Calculated properties

| Formula | Symmetry | System | Functional | Remark | Static dielectric constant | measured |
|---|---|---|---|---|---|---|
| β-TeO3 | - | under uniaxial strain of +3% in the [0001] direction | PBEsol | doubtful | 15 | - |
| ordered MgSiP1.5Sb0.5 | C2 | - | r2SCAN | doubtful | 11 | - |
| RbKNaRhH6 | P3m1 | - | r2SCAN | - | 6 | - |
| strontium lanthanum selenide SrLa2Se4 | Fd-3m | - | r2SCAN | - | 12 | - |
| Be3CdSe2Te2 | Fmm2 | - | r2SCAN+D3(BJ)-ATM | - | 9 | - |
| Mg2GaPN4 | Pmn2_1 | -0.8% equibiaxial strain in (001) | PBEsol | - | 9 | - |
| NaO2Cl | C2/c | - | r2SCAN | - | 4 | - |
| LiNbO3-type ZnGeO3 | R3c | under uniaxial strain of -2% in the [11-20] direction | r2SCAN | - | 17 | - |
| B2CSe | I-42d | - | PBEsol | doubtful | 10 | - |
| 15R-SiC | - | pressure: 5 GPa | r2SCAN | - | 10 | SiC (15R, R3m) at ambient pressure: static permittivity = 9.7 (in the basal plane) |
| orthorhombic ZnGeN2 | - | under uniaxial strain of -2% in the [100] direction | PBEsol | - | 10 | - |
| strontium copper oxide SrCu2O2 | I4_1/amd | under uniaxial strain of -1% in the [001] direction | r2SCAN | - | 14 | - |
| barium lanthanum tantalum oxide Ba2LaTaO6 | C2/m | - | r2SCAN+D3(BJ) | - | 36 | Ba(La0.5Ta0.5)O3 (alloy): static permittivity = 37 (ceramic, microwave) |
| ordered AuAlS1.5Se0.5 | C2 | same cell size and shape as Ag2Al2S3Se | r2SCAN | - | 10 | - |
| ordered Ga0.4Al0.6N | R3m | - | PBEsol | - | 9 | - |
| ordered KLiMg0.5Zn0.5Te2 | Cm | - | PBEsol | doubtful | 9 | - |
| lithium bromide LiBr | P4_2/mnm | - | r2SCAN | - | 5 | LiBr (Fm-3m): static permittivity = 13.2 (table mostly at 300 K) |
| MgCdZnSeS2 | C2 | - | r2SCAN | - | 8 | - |
| MgZrIrIn intermetallic | F-43m | - | r2SCAN | - | 36 | - |
| chalcopyrite AgAlS2 | - | - | r2SCAN+D3(BJ) | - | 7 | - |
| ordered Mg0.4Cd0.2Zn0.4S | I-4m2 | - | r2SCAN | - | 8 | - |
| CdAl4As4Se | R3m | - | r2SCAN | - | 10 | - |
| RbAlSbH | P3m1 | - | PBEsol | - | 10 | - |
| SnHfO3 | R3m | -3% biaxial strain in the (0001) plane | r2SCAN | - | 22 | - |
| potassium palladium fluoride K2PdF6 | P-3m1 | - | r2SCAN | - | 6 | - |
| La4N2S3 | C2/c | - | r2SCAN | - | 21 | - |
| strontium arsenide Sr3As2 | P-3m1 | - | PBEsol | doubtful | 18 | - |
| Zn3Ga2Se6 | R3 | -1% uniaxial strain along [0001] | r2SCAN | - | 10 | - |
| ordered Mg0.5Zn0.25Cd0.25Te | Pm | +1.2% equibiaxial strain in (001) | r2SCAN | - | 9 | - |
| ordered Cs0.75Rb0.25O | C2 | - | r2SCAN | - | 8 | - |
| Sr2Al2Si2PN5 | P1 | - | PBEsol | - | 15 | - |
| CsLiTe | Pnma | - | r2SCAN | - | 7 | - |